Calculated properties

When La2Ni2Te (P63/mmc) is calculated with r2SCAN+rVV10, the bulk modulus K is 74 GPa.
When BaCa<sub>2</sub>Br<sub>6</sub> (P-31m) is calculated with r2SCAN+rVV10, the bulk modulus K is 23 GPa.
We ran DFT-r2SCAN on Y<sub>2</sub>S (P4/nmm) and found that its bulk modulus K is 69 GPa.
We ran DFT-r2SCAN on MnCo4Ga3 (Fmm2) and found that its bulk modulus K is 166 GPa.
When SrDyCuSe3 (Pnma) is calculated with DFT-r2SCAN, the bulk modulus K is 51 GPa.
When Fe3PtN (Pm-3m) is calculated with DFT-r2SCAN, the bulk modulus K is 217 GPa.
When Fe3CoAl4 (I4/mmm) is calculated with DFT-r2SCAN, the bulk modulus K is 134 GPa.
We ran DFT-r2SCAN on LaYO<sub>2</sub>(O<sub>2</sub>) (P2<sub>1</sub>/m) and found that its bulk modulus K is 106 GPa.
We ran r2SCAN+rVV10 on Rh<sub>3</sub>Tl<sub>2</sub>S<sub>2</sub> (R-3m) and found that its bulk modulus K is 103 GPa.
We ran r2SCAN+rVV10 on ordered In<sub>0.5</sub>GaAl<sub>0.5</sub>O<sub>3</sub> (Cm) and found that its bulk modulus K is 170 GPa.
We ran DFT-r2SCAN on NpTaO<sub>4</sub> (C2/c) and found that its bulk modulus K is 147 GPa.
When K<sub>4</sub>OsO<sub>4</sub> (C2/m) is calculated with DFT-r2SCAN, the bulk modulus K is 34 GPa.
When Ta<sub>13</sub>W<sub>3</sub> (Pm-3m) is calculated with DFT-r2SCAN, the bulk modulus K is 222 GPa.
When Ti<sub>3</sub>Nb<sub>3</sub>Sn<sub>2</sub> (R32) is calculated with DFT-r2SCAN, the bulk modulus K is 143 GPa.
We ran DFT-r2SCAN on NdCuSb<sub>2</sub> (P4/nmm) and found that its bulk modulus K is 74 GPa.
When HfRhGe (Pnma) is calculated with DFT-r2SCAN, the bulk modulus K is 188 GPa.
We ran r2SCAN+rVV10 on Mn<sub>3</sub>FeGe<sub>2</sub> (Amm2) and found that its bulk modulus K is 100 GPa.
When MgPdZn (Cmcm) is calculated with DFT-r2SCAN, the bulk modulus K is 83 GPa.
We ran DFT-r2SCAN on Mg2Pd2Ga (Immm) and found that its bulk modulus K is 93 GPa.
When rocksalt strontium monoxide (Fm-3m) is calculated with r2SCAN+rVV10, the bulk modulus K is 97 GPa. Experimentally, it has a bulk modulus of 90.6 GPa (isothermal, powder XRD compression).
We ran DFT-r2SCAN on SrLaCu<sub>4</sub> (Pmmm) and found that its bulk modulus K is 61 GPa.
When Re2B3 (P63/mmc) is calculated with DFT-r2SCAN, the bulk modulus K is 359 GPa.
When TiPt<sub>2</sub>Cu (I4/mmm) is calculated with r2SCAN+rVV10, the bulk modulus K is 236 GPa.
We ran r2SCAN+rVV10 on La<sub>3</sub>Si<sub>2</sub>O (Cmmm) and found that its bulk modulus K is 82 GPa.
We ran r2SCAN+U on NaZn(SO4)F (C2/c) and found that its bulk modulus K is 71 GPa.
We ran r2SCAN+rVV10 on zincochromite (zinc chromite) and found that its bulk modulus K is 205 GPa. When ZnCr2O4 (Fd-3m) is measured, the bulk modulus is 183.1 GPa (spinel).
When V<sub>2</sub>SiO<sub>4</sub> (Pnma) is calculated with DFT-r2SCAN, the bulk modulus K is 144 GPa.
When Ge<sub>3</sub>As<sub>2</sub>Te<sub>6</sub> (R-3m) is calculated with r2SCAN+D4, the bulk modulus K is 39 GPa.
We ran DFT-r2SCAN on Na<sub>15</sub>Pb<sub>4</sub> (I-43d) and found that its bulk modulus K is 15 GPa.
When arsenopyrite-type RuSbTe is calculated with DFT-r2SCAN, the bulk modulus K is 114 GPa.
We ran DFT-r2SCAN on NaPd2S3 (P-3m1) and found that its bulk modulus K is 35 GPa.
When Mn<sub>6</sub>Co<sub>5</sub>Ga (Cmmm) is calculated with DFT-r2SCAN, the bulk modulus K is 152 GPa.